Calculated properties

At the SCAN level, Ti2HfCN2 in P3m1, trigonal shows a formation enthalpy of -1.68 eV/atom.
According to HSE06@PBE, InAlN2(11-20) in R3m, rhombohedral (thickness t = 6.6 Å) has an electron affinity (EA) of 4.05 eV.